Calculations on the ligand-exchange pathway from TiH3I + SiH4 to TiH4 + SiH3I in the gas phase with ωB97M-V//ωB97X-D3(BJ) (remark: not checked against measurements; the saddle lies below the separated products) yield an enthalpy of the singlet transition state relative to the separated reactants at 298 K of 77.1 kJ/mol.
Calculations on the gas-phase reaction Pt(CH2CHCH2)2 + CH3CH2OH → Pt(CH2CHCH2)(CH3CH2O) + CH3CHCH2 with PBE0-D3(BJ)//ωB97X-D3(BJ) (remark: the same calculation in ωB97M-V missed its lab check on activation energies; the saddle lies below the separated products) yield an enthalpy of the singlet transition state relative to the separated reactants at 298 K of 49.2 kJ/mol.
Calculations on the gas-phase oxidative addition Ir(acac)(cod) + CH3CH2I → Ir(C2H5)(acac)(cod)I (acac: acetylacetonate, cod: 1,5-cyclooctadiene) with ωB97M-V//ωB97X-D3(BJ) (remark: this method missed its lab check on activation energies; backside and radical paths weren't searched) yield an enthalpy of the singlet transition state relative to the separated reactants at 298 K of 129.3 kJ/mol.
With PBE0-D3(BJ)//ωB97X-D3(BJ), we obtain for the gas-phase ligand exchange Ni(acac)2 + SiH2I2 → Ni(acac)I + SiH2IOC(CH3)(CHC(CH3)(O)) (acac: acetylacetonate) (remark: not checked against measurements; the saddle lies below the separated products; a ground state's spin is unsure) a transition-state enthalpy relative to the separated reactants at 298 K for the triplet pathway of 8.3 kJ/mol.
With ωB97M-V//ωB97X-D3(BJ), we obtain for the gas-phase protolysis SiCl(CH3)(OH)2 + H2O → SiCl(OH)3 + CH4 (remark: this method missed its lab check on activation energies; a lower saddle may exist) an enthalpy of the singlet transition state relative to the separated reactants at 298 K of 153.4 kJ/mol.
Calculations on the gas-phase reaction In(CH3)Cl2 + HCl → InCl3 + CH4 with PW6B95-D3(BJ)//ωB97X-D3(BJ) (remark: the same calculation in ωB97M-V missed its lab check on activation energies) yield an enthalpy of the singlet transition state relative to the separated reactants at 298 K of 55.3 kJ/mol.
With PBE0-D3(BJ)//ωB97X-D3(BJ), we obtain for the bimolecular oxidative-addition reaction between RhCl(PF3)(g) and HF(g) producing RhHClF(PF3)(g) (remark: the same calculation in ωB97M-V missed its lab check on activation energies) a transition-state enthalpy relative to the separated reactants at 298 K for the triplet pathway of 127.8 kJ/mol.
With PBE0-D3(BJ)//ωB97X-D3(BJ), we obtain for the gas-phase silylation Co(tmeda)Cl2 + SiHCl3 → Co(SiCl3)(tmeda)Cl + HCl (tmeda: tetramethylethylenediamine) (remark: not checked against measurements) a H(TS) − H(separated reactants) at 298 K on the quartet path of 136.4 kJ/mol.
With r2SCAN-D4//ωB97X-D3(BJ), we obtain for the gas-phase reaction MoH2Cp2 + Si(NH2)(OSiH3)3 → MoH(NHSi(OSiH3)3)Cp2 + H2 (second reactant: a molecular model of an amino group on oxide; surface modeled: silicon oxynitride) (remark: not checked against measurements) an enthalpy of the singlet transition state relative to the separated reactants at 298 K of 208.8 kJ/mol.
With PBE0-D3(BJ)//ωB97X-D3(BJ), we obtain for the ligand-exchange pathway from GaH2(CH3) + AlH3 to GaH3 + AlH2(CH3) in the gas phase (remark: not checked against measurements; the saddle lies below the separated products) an enthalpy of the singlet transition state relative to the separated reactants at 298 K of -52.3 kJ/mol.
Calculations on the gas-phase reaction Ga(C2H5)2I + HI → Ga(C2H5)I2 + C2H6 with CCSD(T)//ωB97X-D3(BJ) (remark: the same calculation in ωB97M-V missed its lab check on activation energies; its basis overbinds saddles with such heavy atoms, so the barrier is probably too low) yield an enthalpy of the singlet transition state relative to the separated reactants at 298 K of 25.4 kJ/mol.
With ωB97M-V//ωB97X-D3(BJ), we obtain for the gas-phase ligand exchange Ni(acac)2 + SiH(CH3)3 → NiH(acac) + Si(CH3)3(OC(CH3)(CHC(CH3)(O))) (acac: acetylacetonate) (remark: not checked against measurements; the saddle lies below the separated products; a ground state's spin is unsure) a transition-state enthalpy relative to the separated reactants at 298 K for the triplet pathway of 65.4 kJ/mol.
Calculations on the ligand-exchange pathway from SiH(CH3)3 + GeH4 to SiH2(CH3)2 + GeH3CH3 in the gas phase with ωB97M-V//ωB97X-D3(BJ) (remark: not checked against measurements) yield an enthalpy of the singlet transition state relative to the separated reactants at 298 K of 324.6 kJ/mol.
Calculations on the gas-phase reaction AlH(CH3)(NH2) + NH3 → AlH(NH2)2 + CH4 with PW6B95-D3(BJ)//ωB97X-D3(BJ) (remark: the same calculation in ωB97M-V missed its lab check on activation energies) yield an enthalpy of the singlet transition state relative to the separated reactants at 298 K of 37.8 kJ/mol.
With PW6B95-D3(BJ)//ωB97X-D3(BJ), we obtain for the gas-phase reaction between Ta(CH3)3Cl2 and atomic O yielding Ta(CH2)(CH3)2Cl2 and OH by abstraction (remark: the same calculation in ωB97M-V missed its lab check on activation energies; the saddle lies below the separated products) a transition-state enthalpy relative to the separated reactants at 298 K for the triplet pathway of -127.4 kJ/mol.
Calculations on the gas-phase oxidative addition Ir(MeCp) + H2S → IrH(MeCp)(SH) with PBE0-D3(BJ)//ωB97X-D3(BJ) (remark: the same calculation in ωB97M-V missed its lab check on activation energies; strong spin-orbit coupling is left out) yield a transition-state enthalpy relative to the separated reactants at 298 K for the triplet pathway of -150.9 kJ/mol.
With CCSD(T)//ωB97X-D3(BJ), we obtain for the ligand-exchange pathway from SnCl4 + SiF4 to SnCl3F + SiClF3 in the gas phase (remark: not checked against measurements; its basis overbinds saddles with such heavy atoms, so the barrier is probably too low) an enthalpy of the singlet transition state relative to the separated reactants at 298 K of 137.2 kJ/mol.
With ωB97M-V//ωB97X-D3(BJ), we obtain for the gas-phase ligand exchange MoCp2Cl2 + Si2H6 → MoHCp2Cl + SiH3SiH2Cl (remark: not checked against measurements) an enthalpy of the singlet transition state relative to the separated reactants at 298 K of 123.8 kJ/mol.
Calculations on the gas-phase protolysis Si(OCH3)(OH)3 + H2O → Si(OH)4 + CH3OH with r2SCAN-D4//ωB97X-D3(BJ) (remark: the same calculation in ωB97M-V missed its lab check on activation energies) yield an enthalpy of the singlet transition state relative to the separated reactants at 298 K of 63.0 kJ/mol.
Calculations on the reaction RuCl4(g) + SiHCl3(g) → Ru(SiCl3)Cl3(g) + HCl(g) with r2SCAN-D4//ωB97X-D3(BJ) (remark: not checked against measurements; a ground state's spin is unsure) yield an enthalpy of the singlet transition state relative to the separated reactants at 298 K of 78.1 kJ/mol.
Calculations on the gas-phase protolysis In(CH3)2(OH) + H2O → In(CH3)(OH)2 + CH4 with PW6B95-D3(BJ)//ωB97X-D3(BJ) (remark: the same calculation in ωB97M-V missed its lab check on activation energies) yield an enthalpy of the singlet transition state relative to the separated reactants at 298 K of 60.7 kJ/mol.
Calculations on the gas-phase abstraction Mo(PhEt)2 + CH3 → Mo(cyclo[C(CHCH3)CHCHCHCHCH])(PhEt) + CH4 (PhEt: ethylbenzene) with PW6B95-D3(BJ)//ωB97X-D3(BJ) (remark: the same calculation in ωB97M-V missed its lab check on activation energies) yield an activation enthalpy ΔH‡ at 298 K for the doublet pathway from isolated reactants of 31.0 kJ/mol.
With PBE0-D3(BJ)//ωB97X-D3(BJ), we obtain for the gas-phase protolysis TiCpCl3 + HI → TiCl3I + CpH (remark: the same calculation in ωB97M-V missed its lab check on activation energies) an enthalpy of the singlet transition state relative to the separated reactants at 298 K of 131.9 kJ/mol.
With PW6B95-D3(BJ)//ωB97X-D3(BJ), we obtain for the gas-phase oxidative addition Rh(EtCp) + H2O → RhH(EtCp)(OH) (remark: the same calculation in ωB97M-V missed its lab check on activation energies) an enthalpy of the singlet transition state relative to the separated reactants at 298 K of 27.4 kJ/mol.